First-principles data

We ran optB88-vdW//rev-vdW-DF2 on atomic O adsorbed on Rh(211) precovered with 1.7 hfac per nm² (1.78 nm² cell, hfac: hexafluoroacetylacetonate) (remark: the same calculation in rev-vdW-DF2 missed its lab check on clean surfaces; the search may have missed a lower arrangement of the layer; the clean surface's cell may differ in width) and found that its change in adsorption energy relative to the clean surface (positive = weaker binding) is 0.02 eV.
When adsorbed Mo(C6H6)(CO) on Mo(110) with preadsorbed O at 8.0 atoms/nm² (lateral cell area: 1.12 nm²) is calculated with optB88-vdW//rev-vdW-DF2 (remark: the same calculation in rev-vdW-DF2 missed its lab check on clean surfaces; the layer rearranges into a higher form than its reference, and a lower one may exist; close to its periodic image, so may depend on the cell's size; it binds differently on the clean surface), the change in adsorption energy relative to the clean surface (positive = weaker binding) is 1.30 eV.